RPBE//rev-vdW-DF2 predicts that N2H4 adsorbed on Ru(10-15) precovered with 1.8 (EtCp) per nm² (1.69 nm² cell) (remark: the same calculation in rev-vdW-DF2 missed its lab check on clean surfaces) has an Ead (negative = bound) of -0.48 eV.